Calculations on the Ni3Pt4Zn (001) surface (space group I4/mmm) with r2SCAN yield a surface energy σ of 2.09 J/m^2.
Calculations on Mg4ZrTi5O16 (space group P1) with r2SCAN yield a bulk modulus K of 124 GPa.
Calculations on CuBe4Cd3Sn8P16 (space group I-4) with r2SCAN yield a density ρ of 4.44 g/cm3, a formation energy with respect to competing phases of 45 meV per atom, an energy of cohesion of 3.39 eV atom⁻¹ and a DOS at EF of 0.17 per eV per atom.
With a search for surface states (r2SCAN), we obtain for Ag3ZnF6 (space group P21/c) (face: (0 1 0), atoms: as cut) a computed energy gap at the crystal face of 0.20 eV.
Calculations on Sc3AsS2 (space group Immm) with r2SCAN yield a mean atomic volume of 18.6 A^3/atom.
Calculations on CrThSbO6 (space group P-31c) with r2SCAN+U yield a maximum on-site magnetic moment of 2.44 μB, a saturation magnetisation μ_0M_s of 0.00 T and an energy of the lowest non-ferromagnetic order relative to the ferromagnetic state of -3 meV per magnetic atom.
Calculations on the (113) surface of ScPd2Sn2 (space group Pmmn) with r2SCAN yield a surface energy σ of 1.06 J/m^2.
With r2SCAN, we obtain for an interstitial Ne atom in RuSi2 (space group Cmce) a ΔM_tot of the cell on adding one Ne atom of 0.00 μB.